First-principles data

At the DFT (r2SCAN) level, ordered Sn$_{0.5}$Si$_{3.5}$Ge$_3$C in R3m (+1.6% equibiaxial strain in (0001), other strain components zero) shows a mean NN distance of 2.247 Å, a shortest Ge–neighbor distance in the first coordination shell of 2.370 Å and a longest Ge–X distance (X = first-shell neighbor) of 2.658 Å.

According to rev-vdW-DF2, Hf$_2$Sn$_3$Se$_{10}$ in C2/m has an enthalpy of formation of -0.70 eV/atom.

According to rev-vdW-DF2, ScBi$_3$Sb$_2$Te$_9$ in P3m1 (uniaxially strained by +0.5% along [11$\bar{2}$0]) has a strain-induced change in total energy of 0.120 meV/atom and an axial stress under uniaxial loading (tensile positive) of 0.238 GPa.

According to B1WC, C6H14Cl4CoP2 in P21/c has a magnetization M of 0.11 Bohr magnetons per atom.